Calculated properties

CdHgSTe [No. 156], under uniaxial strain of +0.5% in the [0001] direction; PBEsol+D3; lowest optical phonon at the zone centre (negative if imaginary): 14.79 cm⁻¹
B1 InN, +0.75% (001) biaxial strain; RPBE; lowest optical phonon at the zone centre (negative if imaginary): 199.5 cm⁻¹
SiGe7 [No. 156]; GFN1-xTB (tight binding); lowest optical phonon at the zone centre (negative if imaginary): 42.95 cm⁻¹
LaAlPAs [No. 25]; PET-MAD-S 1.6 (machine-learned potential); lowest optical phonon at the zone centre (negative if imaginary): -44.53 cm⁻¹
In3PSb2 [Imm2]; PET-OMat-S (machine-learned potential); lowest optical phonon at the zone centre (negative if imaginary): 42.48 cm⁻¹
BaZn4Si3 [No. 123]; PBE; lowest optical phonon at the zone centre (negative if imaginary): 63.76 cm⁻¹
FeCo2Mn2 [I4/mmm]; MACE-MPA-0 (machine-learned potential); lowest optical phonon at the zone centre (negative if imaginary): 99.61 cm⁻¹
PbTi2ZrO6 [No. 123]; MACE-MPA-0 (machine-learned potential); lowest optical phonon at the zone centre (negative if imaginary): -227.3 cm⁻¹